Task: estimate the r²SCAN+SOC result for Ag2 Al2 La1 (No. 129).
Answer: DOS within ~0.4 eV of EF 0.567 states/eV per atom

Task: estimate the PBEsol result for a Pb-on-In substitution in B1 indium arsenide (1 out of 16).
Answer: unit-cell edge length a 5.670 Å, doped-site bond distance d_avg, averaged over the 6 nearest neighbours 2.928 Å and lattice volume change on a per-atom basis 0.718 %

Task: estimate the r2SCAN result for the (100) Cu2 Ga1 La1 Sn1 surface (No. 129) (10.9 Å thick layer).
Answer: DOS within ~0.2 eV of EF 0.582 states/eV per atom

Q: What does PET-OMAD-S+D3(BJ) (machine-learned potential) give for Cd1 S3 Te2 Zn4 (No. 44)?
A: The average volume per atom is 22.8 Å³ per atom.

Task: estimate the rVV10 result for a sheet of MgPSe3 (R-3) (3 layers) (remark: doubtful: two programs disagree under rVV10).
Answer: me* 0.42 m_e

Q: What does TM give for S2 Se1 Sn3 Te1 (No. 2) (remark: doubtful: it includes the strain energy of another functional's geometry)?
A: The ΔEf is -0.40 eV/atom.

Q: What does r2SCAN give for W3FeB3 (Cmcm)?
A: The DOS within ~0.4 eV of EF is 0.494 states/eV per atom.

Task: estimate the HSE06 result for Li substituting for Zn (next to 4 Ag, 2 Al and 6 Zn) in Ag2Zn5Al (I4/mmm) (1 in 20).
Answer: substitution energy E_sub -0.76 eV

Task: estimate the r2SCAN result for a Mg-on-Ti substitution in Al2 Ti1 (No. 141) (5% Mg-doped).
Answer: unit-cell edge length a 3.957 Å, cell parameter along the c axis 24.19 Å, doped-site bond distance d_avg, averaged over the 12 nearest neighbours 2.852 Å and lattice volume change on a per-atom basis 0.504 %

Task: estimate the HSE06 result for the (10-11) Al2 Ba1 O8 Ti2 surface (No. 147) (12.3 Å thick layer).
Answer: electron affinity 1.73 eV

Task: estimate the r2SCAN result for an Au-on-W substitution in tungsten trioxide (No. 113) (12.5% Au-doped).
Answer: unit-cell edge length a 7.587 Å, cell parameter along the c axis 3.849 Å, doped-site bond distance d_avg, averaged over the 6 nearest neighbours 1.948 Å and lattice volume change on a per-atom basis -0.692 %

Q: What does r2SCAN give for As1 Ga3 In4 P6 (No. 160)?
A: The calculated maximum gap around the Fermi energy is 0.659 eV and the calculated HOMO-LUMO gap is 0.659 eV.